First-principles data

Task: estimate the r²SCAN+rVV10 result for the (110) surface of Be3TeSe2 (Cmc21).
Answer: surface energy σ 0.57 J/m²

Task: estimate the r²SCAN+D4 result for the (11-21) face of Hg7Ge5F18 (#150).
Answer: surface energy σ 0.17 J/m²

Task: estimate the r²SCAN result for the (001) surface of PrReOsSi2 (I-4m2).
Answer: surface energy σ 1.53 J/m²

Q: What does r²SCAN give for the (001) surface of Bi4Ta18O13 (P4/mmm)?
A: The surface energy σ is 0.43 J/m².

Q: What does r²SCAN give for the (010) face of Ta3W2B (#63)?
A: The surface energy σ is 3.02 J/m².

Q: What does r²SCAN+rVV10 give for the (21-30) surface of Ba3ZnTe2S3 (P63/m)?
A: The surface energy σ is 0.48 J/m².

Q: What does r²SCAN give for the (100) face of Ga2Al6P6S3 (#36)?
A: The surface energy σ is 0.57 J/m².

Task: estimate the r²SCAN result for the (10-11) face of Zr3B2N2 (#187).
Answer: surface energy σ 2.49 J/m²